When an O atom (bonded to 3 In; 3.08 Å from the defect) at interstitial H (charge +1; as a hydroxyl; nearest metals Ga at 2.5 Å, In at 2.8 Å, In at 2.9 Å, In at 3.0 Å and In at 3.0 Å) in reduced-density amorphous InGaZnO₄ (ρ = 4.75 g cm⁻³) is calculated with HSE06 on r2SCAN geometries (remark: such values missed their lab check; a learned potential made the glass; includes a lasting rearrangement of the glass; the sign means little, as η is near 1), the C_Q(¹⁷O) is 4.23 MHz.